formula	symmetry	system	method	result
ZnInNO	Pca2₁, #29	(100) surface, 11.7 Å thick film	DFT-HSE06	mean distance to the nearest neighbour 1.978 Å; distance between the film's outermost nuclei 9.915 Å; shortest distance between two atoms 1.873 Å
MoMnGaC	P-3m1	(11-20) surface, 4.4 Å film	DFT-r2SCAN	mean distance to the nearest neighbour 2.140 Å; distance between the film's outermost nuclei 3.374 Å; shortest distance between two atoms 1.940 Å
LaCrAs₂	-	film with its surfaces parallel to the (112̄0) planes, around 8 Å in thickness, indices relative to the ordered structure's axes, outermost La exchanged for Y	DFT-PBEsol	mean distance to the nearest neighbour 2.607 Å; height between the outermost atoms 6.154 Å; distance from a replaced site to the nearest atom of the rest of the film 2.744 Å
Sc₄CSn₂	I4/mmm, #139	(001) surface, 7.4 Å thick film	DFT-r2SCAN	mean distance to the nearest neighbour 2.489 Å; distance between the film's outermost nuclei 4.496 Å; shortest distance between two atoms 2.225 Å